Computed values

crystal  symmetry  system  theory  remark  result
Co$_{8}$N  Fm-3m  +3% [001]/[110] shear strain  r2SCAN  -  average distance from each atom to its closest neighbor 2.017 Å; minimum distance from Co to its nearest neighbors 1.878 Å; longest Co–neighbour distance in the first coordination sphere 2.573 Å
Hf$_{2}$ZnN  R-3m  (0001) biaxial strain, ε$_{∥}$ = +2.4%, ε$_{⊥}$ = 0  r2SCAN  -  average distance from each atom to its closest neighbor 2.426 Å; minimum distance from N to its nearest neighbors 2.264 Å; longest N–neighbour distance in the first coordination sphere 2.264 Å
ScRhZn$_{4}$  F-43m  uniaxially strained by +2.4% along [001], zero transverse strain  r2SCAN  -  average distance from each atom to its closest neighbor 2.604 Å; minimum distance from Sc to its nearest neighbors 2.918 Å; longest Sc–neighbour distance in the first coordination sphere 3.059 Å
ZrPdGeSi  Pmn2$_{1}$  at the lattice parameters of ZrNiGeSi  r2SCAN  -  average distance from each atom to its closest neighbor 2.510 Å; average nearest-neighbor distance at the 7-coordinate Pd site 2.559 Å
LaCu$_{2}$HgSi  I4mm  at the lattice parameters of LaZn$_{2}$HgSi  r2SCAN  -  average distance from each atom to its closest neighbor 2.617 Å; average nearest-neighbor distance at the 4-coordinate Cu site 2.543 Å
Al$_{6}$Si$_{5}$  R-3c  at the lattice parameters of Al$_{6}$Ge$_{5}$  r2SCAN  -  average distance from each atom to its closest neighbor 2.500 Å; mean radius of the first coordination shell around the silicon site 2.564 Å
NbPt$_{2}$  Immm  +4.5% [100]/[001] shear strain  r2SCAN  -  average distance from each atom to its closest neighbor 2.775 Å; minimum distance from Nb to its nearest neighbors 2.775 Å; longest Nb–neighbour distance in the first coordination sphere 2.860 Å
cadmium oxide  R3m  uniaxially strained by +2% along [0001], zero transverse strain  r2SCAN  -  average distance from each atom to its closest neighbor 2.208 Å; minimum distance from Cd to its nearest neighbors 2.207 Å; longest Cd–neighbour distance in the first coordination sphere 2.223 Å
tantala  Cmmm  +5.4% [100]/[010] shear strain  PBEsol  -  average distance from each atom to its closest neighbor 1.926 Å; minimum distance from Ta to its nearest neighbors 1.901 Å; longest Ta–neighbour distance in the first coordination sphere 2.189 Å
Ga4Te3Se  P3m1  +2.25% shear strain between [0001] and [11-20]  HSE06+D3  -  average distance from each atom to its closest neighbor 2.531 Å; minimum distance from Se to its nearest neighbors 2.535 Å; longest Se–neighbour distance in the first coordination sphere 2.536 Å
Sn$_{4}$SeTe$_{7}$  Cm  at the lattice parameters of Mo$_{4}$SeTe$_{7}$  r²SCAN+rVV10  -  average distance from each atom to its closest neighbor 2.831 Å; average nearest-neighbor distance at the 6-coordinate Sn site 3.036 Å
ZrNiSi$_{4}$  R-3m  at the lattice parameters of TiNiSi$_{4}$  r2SCAN  -  average distance from each atom to its closest neighbor 2.308 Å; average nearest-neighbor distance at the 8-coordinate Zr site 2.690 Å
Au$_{2}$SnSTe$_{2}$  P3m1  at the lattice parameters of In$_{2}$SnSTe$_{2}$  PBEsol  doubtful: a control may not isolate what it is meant to, or may not be quite as described  average distance from each atom to its closest neighbor 2.859 Å; average nearest-neighbor distance at the 6-coordinate Au site 2.934 Å
InAl$_{3}$P$_{4}$  I4/mmm  at the lattice parameters of InAl$_{3}$As$_{4}$  r2SCAN  -  average distance from each atom to its closest neighbor 2.622 Å; average nearest-neighbor distance at the 6-coordinate P site 2.696 Å
HfSH$_{2}$  Pmn2$_{1}$  at the lattice parameters of HfSeH$_{2}$  r2SCAN  -  average distance from each atom to its closest neighbor 2.126 Å; average nearest-neighbor distance at the 14-coordinate S site 2.856 Å
NbZr$_{3}$  Pmm2  at the lattice parameters of HfZr$_{3}$  PBEsol  -  average distance from each atom to its closest neighbor 3.015 Å; average nearest-neighbor distance at the 12-coordinate Nb site 3.178 Å
Rb$_{3}$TeH  Pm-3m  at the lattice parameters of K$_{3}$TeH  HSE06  -  average distance from each atom to its closest neighbor 2.902 Å; average nearest-neighbor distance at the 2-coordinate Rb site 2.680 Å
Ni$_{2}$In  Fd-3m  at the lattice parameters of Cu$_{2}$In  r2SCAN  -  average distance from each atom to its closest neighbor 2.638 Å; average nearest-neighbor distance at the 6-coordinate Ni site 2.495 Å
RbMgN$_{3}$O$_{6}$  R3  at the lattice parameters of CsMgN$_{3}$O$_{6}$  r2SCAN  -  average distance from each atom to its closest neighbor 1.496 Å; average nearest-neighbor distance at the 12-coordinate Rb site 3.117 Å
ZnYAl$_{4}$  P-3m1  at the lattice parameters of MgYAl$_{4}$  r2SCAN  -  average distance from each atom to its closest neighbor 2.831 Å; average nearest-neighbor distance at the 16-coordinate Zn site 3.206 Å
ZrTiZn  P4/nmm  at the lattice parameters of ZrTiCu  r2SCAN  -  average distance from each atom to its closest neighbor 2.744 Å; average nearest-neighbor distance at the 13-coordinate Zn site 2.907 Å
Cu$_{4}$SnGeS$_{6}$  Cm  (100) biaxial strain, ε$_{∥}$ = +3%, ε$_{⊥}$ = 0  PBEsol  -  average distance from each atom to its closest neighbor 2.312 Å; minimum distance from S to its nearest neighbors 2.284 Å; longest S–neighbour distance in the first coordination sphere 2.574 Å
TiSn$_{3}$S$_{3}$Se$_{5}$  P3m1  uniaxially strained by +1.6% along [1-100], zero transverse strain  rVV10  -  average distance from each atom to its closest neighbor 2.648 Å; minimum distance from S to its nearest neighbors 2.426 Å; longest S–neighbour distance in the first coordination sphere 2.671 Å
SrAuF$_{5}$  P-1  at the lattice parameters of CaAuF$_{5}$  PBEsol  -  average distance from each atom to its closest neighbor 1.984 Å; average nearest-neighbor distance at the 6-coordinate Sr site 2.371 Å
Hf$_{3}$V$_{2}$CN$_{4}$  P3m1  at the lattice parameters of Nb$_{3}$V$_{2}$CN$_{4}$  PBEsol  -  average distance from each atom to its closest neighbor 2.132 Å; average nearest-neighbor distance at the 6-coordinate Hf site 2.217 Å
indium(III) sulfide  Imm2  uniaxially strained by +2% along [100], zero transverse strain  r2SCAN  -  average distance from each atom to its closest neighbor 2.443 Å; minimum distance from S to its nearest neighbors 2.397 Å; longest S–neighbour distance in the first coordination sphere 2.528 Å
CaMnRhP2  I-4m2  +1% uniaxial strain along [100], other dimensions held  r2SCAN  -  average distance from each atom to its closest neighbor 2.447 Å; minimum distance from Mn to its nearest neighbors 2.280 Å; longest Mn–neighbour distance in the first coordination sphere 2.295 Å
RbFeSe$_{2}$  C2/c  (010) biaxial strain, ε$_{∥}$ = +1.6%, ε$_{⊥}$ = 0  HSE06  -  average distance from each atom to its closest neighbor 2.717 Å; minimum distance from Fe to its nearest neighbors 2.390 Å; longest Fe–neighbour distance in the first coordination sphere 2.393 Å
Nb$_{2}$Ru$_{3}$Co  R-3m  at the lattice parameters of Nb$_{2}$Fe$_{3}$Co  PBEsol  -  average distance from each atom to its closest neighbor 2.483 Å; average nearest-neighbor distance at the 6-coordinate Ru site 2.355 Å
Pb$_{4}$SiGe$_{3}$  P3m1  at the lattice parameters of Sn$_{4}$SiGe$_{3}$  r2SCAN  -  average distance from each atom to its closest neighbor 2.572 Å; average nearest-neighbor distance at the 4-coordinate Pb site 2.673 Å
VCl2  C2/m  +1.5% shear strain between [010] and [001]  r²SCAN+D3(BJ)  -  average distance from each atom to its closest neighbor 2.472 Å; minimum distance from Cl to its nearest neighbors 2.472 Å; longest Cl–neighbour distance in the first coordination sphere 2.479 Å
Zn$_{2}$TiSnO$_{6}$  R3  at the lattice parameters of Zn$_{2}$TiGeO$_{6}$  HSE06  -  average distance from each atom to its closest neighbor 1.907 Å; average nearest-neighbor distance at the 6-coordinate Sn site 2.013 Å